Simulation summary

[PBEsol on rescaled r²SCAN geometries] cubic Si in No. 227, (111) cleavage through a layer of interstitial He, He areal density 1.95 nm⁻², i.e. 1 per 4 in-plane primitive cells, uncharged cell, interlayer spacing 2.36 Å at the cut (remark: not checked against measurements; may depend on the slab's thickness; less certain, as the guest may lift the face's reconstruction): change in the relaxed work of separation per He atom (its segregation energy from the crystal to the new surface, negative if it embrittles) = -1.03 eV, relative change in the relaxed work of separation (from the pure crystal's) = -11.3 %, relaxed work of separation (both faces together) = 2.51 J/m²
[transition-state theory on optB88-vdW//r²SCAN+rVV10] methylated amorphous SiO2 with 2.8 Si-CH3/nm² and 1.4 OH/nm² (model of SiOCH), reaction O-H* + TiCl4 → O-TiCl3* + HCl, 10 Pa gas pressure, 1.45 nm² cell (remark: r2SCAN+rVV10 missed its lab check on sticking probabilities; one patch of a glass that a learned potential made; the slab may have a lower form): log10 of the net rate per site in s⁻¹, ignoring competing reactions (150 °C) = 1.7, log10 of the net rate per site in s⁻¹, ignoring competing reactions (250 °C) = 1.3, log10 of the net rate per site in s⁻¹, ignoring competing reactions (350 °C) = 1.1, log10 of the net rate per site in s⁻¹, ignoring competing reactions (450 °C) = 0.9
[DFT (r2SCAN)] cubic GaSb in No. 216, Cd_Ga at the (111) CTB, rotational twin, charge state -1: Bader charge of Cd (on the site nearest the fault plane) = 0.30 e, distance from Cd to its nearest atom (on the site nearest the fault plane) = 2.754 Å, Bader charge of Cd (far from the fault) = 0.29 e, distance from Cd to its nearest atom (far from the fault) = 2.751 Å
[DFT (PBEsol)] Σ83(735) STGB with tilt axis [11-2] in fcc Ag (remark: not checked against measurements): work of separation = 1.69 J/m²
[DFT (PBEsol)] D022 HfGa3 in I4/mmm (remark: not checked against measurements): squared Drude plasma energy (along a) = 30.8 eV², squared Drude plasma energy (along c) = 25.3 eV²
[B3LYP-D4/C-PCM] third intermediate in the aqueous cleavage of the Si-Si bond of Si(OH)3-SiH3 (a cluster model of silicon) by water (helped by ethylenediamine), 3 further explicit waters, etchant at 1 mol/L, associative path; at this point: with the bond broken and a new group on the center: Si-Si distance (bond to the leaving group) = 4.256 Å
[HSE06 ΔSCF] a-SiO2/a-InGaZnO4 stack, In atom (bonded to 4 O at 1.96 to 2.17 Å; 6.1 Å from the defect's centre; 0.3 Å into the amorphous SiO2 from the interface) at an O vacancy with added N (charge +4; spin moment 1 μB; 0.4 Å into the amorphous SiO2 from the interface) in a stack (remark: atoms' shifts narrowly missed their lab check; one small model of the interface; the mean of any spin-split line; includes a wider rearrangement of the stack; atoms move off their sites; the passivant doesn't stay bonded at the defect; includes this model's interface dipole): core-level In 3d binding-energy shift (relative to the mean line inside the amorphous InGaZnO4 without the defect) = 1.75 eV
[DFT (r2SCAN)] amorphous InGaZnO4, O atom (bonded to 3 In and 1 Zn; to 2 In and 2 Zn without the defect; 2.27 Å from the defect) at an O vacancy (charge 0; the missing O was bonded to 2 In and 2 Zn; nearest metals In at 1.4 Å, Zn at 1.8 Å, In at 2.4 Å, Zn at 2.8 Å and In at 3.8 Å) (remark: such values missed their lab check; a learned potential made the glass): quadrupole coupling C_Q of ¹⁷O = -3.66 MHz, field-gradient asymmetry η = 0.77
[PBEsol ΔSCF on HSE06 geometries] HfO2 on the In-terminated (001) face of InP, In atom (bonded to 4 O at 2.11 to 2.36 Å and 1 P at 2.61 Å; 0.1 Å into the amorphous HfO2 from the interface) in a stack (remark: atoms' shifts narrowly missed their lab check; one small model of the interface; includes this model's interface dipole): core-level In 3d binding-energy shift (relative to the mean line inside the InP) = -0.15 eV, initial-state part of the In 3d shift (relative to the mean line inside the InP) = -0.63 eV, final-state (screening) part of the In 3d shift (relative to the mean line inside the InP) = 0.48 eV
[transition-state theory on rev-vdW-DF2//r²SCAN+rVV10] clean (100) surface of TiN, reaction [C5H7O2]* + WCl5 → Cl* + [C5H7O2]WCl4* at a full inhibitor layer of acetylacetone (enol) (bound by Hacac → C5H7O2* + ½ H2; 3.4 per nm²), 10 Pa gas pressure, 1.78 nm² cell (remark: not checked against measurements; each molecule is taken to wait as the bound ion; other bonds change too; the adsorbed precursor is ionized, so this holds only at about one per cell; the product can fall back, so it assumes a further step that takes 1 s; with estimated vibrations): log10 of the net rate per site in s⁻¹, ignoring competing reactions (250 °C) = -11.8, log10 of the net rate per site in s⁻¹, ignoring competing reactions (400 °C) = -9.7, log10 of the net rate per site in s⁻¹, ignoring competing reactions (550 °C) = -9.6
[rev-vdW-DF2] isolated Pb atom on defective free-standing ML 1H-NbS2 (one V_S, upper S sublayer), adsorption geometry, approach from the underside: Bader charge of Pb = 0.59 e, Hirshfeld moment of Pb = 0.00 μB, net spin moment = 0 μB, shortest Pb-Nb distance = 3.25 Å
[DFT (r2SCAN)] interstitial H near the interface of pseudomorphic Ge on Si(001), 2.7 Å into the Si from interface 1, bonded to 1 Ge + 1 Si at charge +1, bonded to 1 Si at charge -1 (remark: one site in one model; one charge is only metastable; the same calculation in HSE06 missed its lab check): transition level above valence band of Ge (0/-1) = -0.60 eV